α-Al2O3 [R-3c], interstitial O next to interstitial O, charge -2, atom: Al with 5 O at 1.79 to 1.88 Å, 1.8 Å from the defect
functional: r2SCAN ΔSCF
remark: such values missed their lab check, which had only other elements
core-level Al 2p binding-energy shift (relative to the perfect crystal): -0.79 eV
initial-state part of the Al 2p shift (relative to the perfect crystal): -0.77 eV
final-state (screening) part of the Al 2p shift (relative to the perfect crystal): -0.02 eV